First-principles data

r2SCAN+rVV10 predicts that an F atom (in F3Ti; bonded to Ti; one of 3 alike) of the adsorbed product of the step O-H* + TiF4 → O-TiF3* + HF on OH-terminated anatase TiO₂(001) (4.7 terminal OH nm⁻²) (adsorbed at a surface density of 0.78 × 10¹⁴ per cm²) (remark: the real surface's full reconstruction is left out; the product may have lower forms) has a bond length F-Ti of 1.76 Å and a height above the adsorbate-free surface's top heavy atom of 2.1 Å.